Calculated properties

| Crystal | Space group | Case | Functional | Remark | Heat of formation [eV atom⁻¹] |
|---|---|---|---|---|---|
| Ca6 S5 Se1 | C2/m | - | r2SCAN | - | -2.4 |
| AgCu2Sn4 intermetallic | R-3m | - | PBEsol | - | 0.0 |
| Cu1 O1 Se1 Y1 | P4/nmm | - | SevenNet-0 (machine-learned potential) | - | -2.0 |
| B1 Ga2 In1 P4 | Pm | - | PET-OMAD-S (machine-learned potential) | - | -0.2 |
| barium iron hydride (BaFe2H6) | P6/mmm | - | r2SCAN+rVV10 | doubtful: it includes the strain energy of another functional's geometry | -0.3 |
| cesium potassium sodium arsenide (Cs3K2NaAs2) | C2/m | - | SevenNet-l3i5 (machine-learned potential) | - | -0.2 |
| Al1 As4 B1 Ga2 | R3m | - | r2SCAN | - | -0.3 |
| WReSe4 | Pmmn | sheet, 1 layer | r2SCAN | doubtful: it includes the strain energy of another functional's geometry | -0.4 |